First-principles data

NH2 adsorbed on 4H-SiC(000-1), with one H on each top C atom, coverage 1.02 per nm², intact by RPBE-D3//r2SCAN+rVV10 (remark: not checked against measurements; at best metastable, as a reacted form is lower in r2SCAN+rVV10; a bond of the surface opens) => adsorption energy (negative if bound) -0.48 eV
Si-Ge bond-breaking step in wet etching of SiGe (modeled by the Si(OH)F2-GeH3 cluster) by liquid water, associative route in pure H₂O, 3 explicit waters in addition to the reactants by ωB97M-V/SMD//B3LYP-D4 (remark: this method missed its lab check; the change with temperature is unreliable; ωB97M-V's barriers for Ge and SiGe are far above those from measured etch rates) => Gibbs energy barrier at 80 °C (largest rise from the reactants or any minimum reached first) 78.5 kJ/mol, log10 of the Eyring rate per bond in s⁻¹ (80 °C, in pure water) 1.3, Gibbs energy barrier at 160 °C (largest rise from the reactants or any minimum reached first) 91.8 kJ/mol, log10 of the Eyring rate per bond in s⁻¹ (160 °C, in pure water) 1.9
amorphous Ga-Zn oxide (Ga:Zn = 1:1), O atom (bonded to 1 Ga and 2 Zn; 3.84 Å from the defect) at interstitial H (charge -1; as H on metal; nearest metals Zn at 1.6 Å, Ga at 1.8 Å, Zn at 2.4 Å, Ga at 3.0 Å and Zn at 3.1 Å) by r2SCAN meta-GGA (remark: not checked against measurements; a learned potential made the glass; usually not the lowest form at this charge; without the cell's charged background, about 0.2 eV higher per unit of positive charge; with the core hole its sign may differ) => initial-state O 1s binding-energy shift (relative to its element's mean in the defect-free film) -0.71 eV, initial-state O 1s binding-energy shift (relative to the same atom without the defect) -0.15 eV
reaction Si2H6* → 2 SiH3* on Ni/Si-terminated NiSi(111) precovered with 1.3 iPr-amd per nm², 1.54 nm² cell, iPr-amd: N,N'-diisopropylacetamidinate by harmonic transition-state theory on RPBE//rev-vdW-DF2 => log10 of the backward rate constant in s⁻¹ (300 °C, per site at unit coverages) -4.7
gas-phase Al(C2H5)Cl2···Zn(C2H5)2 adduct formed prior to ligand exchange to Al(C2H5)2Cl and Zn(C2H5)Cl, 2S+1 = 1 by ωB97M-V//ωB97X-D3(BJ) (remark: not checked against measurements) => enthalpy at 298 K relative to the separated reactants -29.6 kJ/mol
alpha-Al2O3 (R-3c), manganese interstitial (Mn_i), q = +3, S = 2/2, without phonon–carrier scattering, orientational average by HSE06 (partly with r2SCAN force constants) + T-matrix and Boltzmann transport (remark: the same calculation in r2SCAN missed its lab check on dopants that give free carriers; the defect's scattering is probably a little low; leaves out scattering by the defect's spin or reorientation) => lattice thermal conductivity at 300 K (1e17 defects/cm³) 37.3 W/(m K), lattice thermal conductivity at 300 K (1e18 defects/cm³) 37.2 W/(m K), lattice thermal conductivity at 300 K (1e19 defects/cm³) 35.7 W/(m K), lattice thermal conductivity at 300 K (1e20 defects/cm³) 27.2 W/(m K), lattice thermal conductivity at 300 K (1e21 defects/cm³) 13.5 W/(m K)
OH-terminated α-cristobalite SiO2(101) with 4.9 single Si-OH groups per nm², band of the symmetric Si-C stretch of CH3 bonded to Si (mixed with the symmetric Si-O stretch of O bonded to two Si; one mode per cell) at the reacting site before the step O-SiMe3* + SiCl4 → O-SiCl3* + SiMe3Cl (earlier: SiMe3(NMe2) binds at O-H and loses NMe2 as HNMe2), cell area 1.6 nm² by rev-vdW-DF2 (remark: such values missed their lab check in r2SCAN+rVV10; less sure, as it couples to atoms that were held) => harmonic wavenumber 579 cm-1
Aurivillius-phase SrBi2Ta2O9 (Cmc21), Na on Bi's site by r2SCAN meta-GGA (remark: this charge state isn't settled) => local moment on the Na atom (charge +3, in its PAW sphere) 0.00 μB, local moment on the Na atom (charge +1, in its PAW sphere) 0.00 μB
O2 adsorbed on the Ru(0001) surface precovered with 5.9 × 10^14 CH3/cm², surface cell area 1.02 nm² by optB88-vdW//rev-vdW-DF2 (remark: the same calculation in rev-vdW-DF2 missed its lab check on clean surfaces; an adsorbed state may be short-lived) => adsorption energy (negative if bound) -2.51 eV
a-SiC:H (42 at.% H, Si40C44H60), reaction Si-CH3 + HBr → Si-Br + CH4 of one molecule with one Si-CH3 bond, single typical site, bond length 1.89 Å, first shell of target Si: 4 C, of leaving C: 3 H and 1 Si, angles to the bond at C: 111°, 111°, 112° by r2SCAN+rVV10 (remark: not checked against measurements; the glass is a bond-switching model) => energy of the molecule beside the bond before it reacts (relative to the free gas and the empty glass) 0.80 eV
the reaction CH3OH* → CH3O* + H* on Rh(111) precovered with 11.9 O per nm², 1.01 nm² cell by harmonic transition-state theory on optB88-vdW//rev-vdW-DF2 (remark: the same calculation in rev-vdW-DF2 missed its lab check on clean surfaces' barriers) => log10 of the forward rate constant in s⁻¹ (200 °C) -1.1, log10 of the forward rate constant in s⁻¹ (300 °C) 1.4, log10 of the forward rate constant in s⁻¹ (400 °C) 3.1, log10 of the backward rate constant in s⁻¹ (300 °C, per site at unit coverages) 11.0, log10 of the reaction probability per collision from the gas (300 °C, if the layer doesn't block it) -8.1
amorphous Ga-Zn oxide (Ga:Zn = 2:1), O atom (neighbours Ga at 1.84 Å (which has 4 O), Ga at 1.85 Å (4 O), Ga at 2.00 Å (5 O)), defect-free, quenched sample 8, 1 eV broadening, energy scale calibrated to ZnO's measured peak by LAK with a full core hole on r2SCAN geometries (remark: such values missed their lab check; a learned potential made the glass) => onset of the O K-edge absorption (where the cross-section reaches 0.25 Mb) 532.84 eV, centroid of the O K-edge absorption (over 528 to 548 eV) 538.88 eV, peak energy of the O K-edge absorption (1st of 3 peaks) 534.9 eV, peak energy of the O K-edge absorption (2nd of 3 peaks) 538.5 eV, peak energy of the O K-edge absorption (3rd of 3 peaks) 547.0 eV
elementary step RuH2(PF3)4* → RuH2(PF3)3* + PF3* on RuAl(110) with mixed Al/Ru termination by harmonic transition-state theory on rev-vdW-DF2 (remark: this method missed its lab check on barriers; only an estimate, as no saddle converged) => log10 of the backward rate constant in s⁻¹ (300 °C, per site at unit coverages) -14.8, log10 of the reaction probability per collision from the gas (300 °C) 0.0
perovskite SrTiO3 with 2 Na for Sr and 2 Nb for Ti in 8 formula units, one quasi-random cell, stress-free, space group Cm, pseudocubic axes a ≤ b ≤ c, single domain at 0 K and fixed strain by DFT-LDA (remark: the same calculation in r2SCAN+rVV10 missed its lab check; a very soft mode makes the permittivity uncertain along one axis; functionals give different space groups; the cell is polar, so this may be a frozen ferroelectric's response; omits the quantum motion that keeps real SrTiO3 non-polar) => lowest principal static permittivity 93.5, middle principal static permittivity 124, highest principal static permittivity 280
pre-reaction complex of the gas-phase protolysis Ti(OH)2F2 + H2O → Ti(OH)3F + HF, 2S+1 = 1 by ωB97X-D3(BJ) => H-F distance (bond that the reaction forms) 2.42 Å, H-F Mayer bond order (bond that the reaction forms) 0.00
gaseous SnCl3(OCH2CF3), name: trichloro(2,2,2-trifluoroethoxo)tin by G0W0@ωB97X-D3(BJ)//ωB97X-D3(BJ) (remark: not checked against measurements) => binding energy of occupied level 8 (counted from the highest, with levels of like energy grouped) 15.2 eV, binding energy of occupied level 9 (counted from the highest, with levels of like energy grouped) 15.7 eV, binding energy of occupied level 10 (counted from the highest, with levels of like energy grouped) 15.9 eV, binding energy of occupied level 11 (counted from the highest, with levels of like energy grouped) 16.4 eV, binding energy of occupied level 12 (counted from the highest, with levels of like energy grouped) 16.8 eV, binding energy of occupied level 13 (counted from the highest, with levels of like energy grouped) 17.2 eV
interstitial carbon near the 4H-SiC(11-20)/SiO2 interface, 0.7 Å from interface 2 on the a-SiO2 side, q = +2: 1 C + 1 O neighbours, q = -2: 1 O + 2 Si neighbours by r2SCAN meta-GGA (remark: one site in one model; a lower electronic state wasn't relaxed; includes a wider rearrangement of the stack; the defect moves or rebonds away from this site; its depth differs with its charge; the same calculation in HSE06 missed its lab check) => effective correlation energy U (charge -1) 1.45 eV
adsorbate-free Ge(100) reconstructed p(2×2) with buckled dimers, reaction AlCl3 → AlCl2* + Cl* (dissociative adsorption), 1.28 nm² surface cell by rev-vdW-DF2//r2SCAN+rVV10 (remark: not checked against measurements) => adsorption energy before reaction (negative if bound) -1.52 eV, reaction energy (from the separated reactants to the product) -1.05 eV, reaction energy (from the separated reactants to the product, at the best site found) -1.09 eV
AlP (F-43m) with Si on 3.12% of the P sites (7.6×10²⁰ cm⁻³), periodic array of neutral dopants, at the undoped r2SCAN lattice, site symmetry -43m, no spin-orbit coupling by LAK on r2SCAN geometries (remark: not checked against measurements; another form is close in energy, and other methods may prefer it; its carriers are neither clearly free nor bound) => magnetic moment per dopant 0.98 μB, magnetic moment on Si 0.14 μB, magnetic moment on Si's neighbors 0.07 μB
bare (111)-oriented silver surface, ordered monolayer of the phosphonic acid C10H6F17O3P (R-PO(OH)2 → RPO3* + H2, R = 1H,1H,2H,2H-perfluorodecyl) by rev-vdW-DF2 (remark: this kind of calculation missed its lab check) => packing density with the lowest energy per molecule (out of 2.32, 2.78 and 3.47) 3.47 molecules/nm²
HfO2 (Pca21), cobalt-on-hafnium substitution (CoHf), chemical potentials referenced to the elemental phases by rev-vdW-DF2 with HSE06 band edges (remark: not checked against measurements) => formation energy with Fermi level in mid gap 8.20 eV, most stable charge with Fermi level in mid gap -2 e
rutile SnO2(110) after surface fluorination to a terminal F coverage of 4.7/nm² and a bridging F coverage of 4.7/nm², etch step *SnF + *O + HF(g) + H2O(g) → *SnF-F + *O-H + H2O(g), where F is shared with Sn and Sn (HF splitting its H-F bond over SnF and O, with H2O as the proton's relay), 1.29 nm² surface cell by HSE06-D3(BJ)//r2SCAN+rVV10 (remark: not checked against measurements; other bonds change too; sensitive to the slab's thickness) => reaction energy (from the separated reactants to the separated products, at the best site found) 1.28 eV
amorphous SiO2 between TiN(001) electrodes with 1.7 more O per nm², O atom (bonded to 2 Si at 1.61 to 1.66 Å with an angle of 138°; 2.4 Å from the defect's centre; 3.7 Å into the amorphous SiO2 from the electrode's outer plane) at an O vacancy (1.9 Å into the amorphous SiO2 from the electrode's outer plane) in a stack by PBEsol ΔSCF on r2SCAN geometries (remark: atoms' shifts narrowly missed their lab check; one small model of the interface; the shift's zero is unsure by a few tenths of an eV) => core-level O 1s binding-energy shift (relative to the mean line 3 to 5.5 Å from the metal in the amorphous SiO2 without the defect) -0.94 eV, initial-state part of the O 1s shift (relative to the mean line 3 to 5.5 Å from the metal in the amorphous SiO2 without the defect) -0.69 eV, final-state (screening) part of the O 1s shift (relative to the mean line 3 to 5.5 Å from the metal in the amorphous SiO2 without the defect) -0.25 eV
a-Si3N4 with 4.3 F/nm² and 4.3 NH/nm², W atom (bonded to 6 F, and to N of the surface) of intact adsorbed WF6, coverage = 0.86/nm2 by PBEsol ΔSCF on r2SCAN+rVV10 geometries (remark: not checked against measurements; one small patch, and a learned potential made the glass; the surface is metastable, as it has a lower form; at best metastable, as a reacted form is lower; less sure, as electrons probably drifted into a level that the hole pulls down; less sure for a transition metal in a compound) => core-level W 4f7/2 binding-energy shift (relative to W bonded to 6 F in gaseous WF6) -3.07 eV
GaSb (F-43m), under uniaxial tension along [210], all other stress components relaxed by r2SCAN meta-GGA (remark: on a coarse k-mesh that may miss the band edges) => band gap (at r2SCAN's highest stress) 0.00 eV
amorphous form of Ga2O3, O atom (neighbours Ga at 1.87 Å (which has 4 O), Ga at 1.87 Å (4 O), Ga at 2.10 Å (4 O); 2.22 Å from the defect) at an O vacancy holding one H (charge -1; as H on metal; the missing O was bonded to 3 Ga; nearest metals Ga at 2.0 Å, Ga at 2.0 Å, Ga at 2.6 Å, Ga at 2.7 Å and Ga at 3.0 Å) by r2SCAN meta-GGA (remark: not checked against measurements; a learned potential made the glass; metals trap two of the electrons; without the cell's charged background, about 0.2 eV higher per unit of positive charge; with the core hole its sign may differ) => initial-state O 1s binding-energy shift (relative to its element's mean in the defect-free film) -0.36 eV, initial-state O 1s binding-energy shift (relative to the same atom without the defect) -0.81 eV
hydroxylated (-111) face of monoclinic-phase ZrO2 bearing 4.5 bridging OH groups per square nanometer, N atom (bonded to 2 C and Si, and to Zr of the surface) of intact adsorbed SiH2(NEt2)2, coverage = 0.75/nm2 by r2SCAN on r2SCAN+rVV10 geometries (remark: a bond of the surface opens) => Bader charge of N (ground state) -1.51 e, Bader charge of N (with the core hole, counting its charge) -1.31 e, adsorbate's gain of Bader electrons with the core hole (which overstates the charge transfer) 0.20
extra Pt atom in OSG (SiCOH) in which one quarter of the bridges are CH2, charge state q = 0, lowest-energy site per supercell, averaged over supercells by HSE06 on r2SCAN geometries (remark: not checked against measurements; the glass is a bond-switching model) => solution energy (against a free Pt atom) -2.69 eV
Ga7AlAs8 (F-43m), K on Ga's site, an ordered alloy, on the 24g site with 4 As neighbours at a mean 2.46 Å by r2SCAN meta-GGA => unpaired electrons (charge 0) 0.0, unpaired electrons (charge -1) 1, unpaired electrons (charge -2) 0.0, local moment on the K atom (charge -1, in its PAW sphere) 0.02 μB
gaseous GeCl2(PH3), name: dichloro(phosphine)germanium by G0W0@ωB97X-D3(BJ)//ωB97X-D3(BJ) => binding energy of occupied level 1 (counted from the highest, with levels of like energy grouped) 9.3 eV, binding energy of occupied level 2 (counted from the highest, with levels of like energy grouped) 10.7 eV, binding energy of occupied level 3 (counted from the highest, with levels of like energy grouped) 11.2 eV, binding energy of occupied level 4 (counted from the highest, with levels of like energy grouped) 11.9 eV, binding energy of occupied level 5 (counted from the highest, with levels of like energy grouped) 12.6 eV, binding energy of occupied level 6 (counted from the highest, with levels of like energy grouped) 12.8 eV
gaseous SnMe2I, name: iododimethyltin by G0W0@ωB97X-D3(BJ)//ωB97X-D3(BJ) (remark: not checked against measurements) => binding energy of occupied level 13 (counted from the highest, with levels of like energy grouped) 20.7 eV, binding energy of occupied level 14 (counted from the highest, with levels of like energy grouped) 22.3 eV, binding energy of occupied level 15 (counted from the highest, with levels of like energy grouped) 22.6 eV
bilayer of GaSe-type Ga2SSe (S-Ga-Ga-Se from the bottom) on SnS2 in AbC AccA stacking, stacking listed bottom to top, anions in uppercase, layers strained to a common in-plane lattice constant by optB86b-vdW (remark: not checked against measurements; sensitive to the choice of valence shells) => interlayer spacing between the facing atomic planes 3.053 Å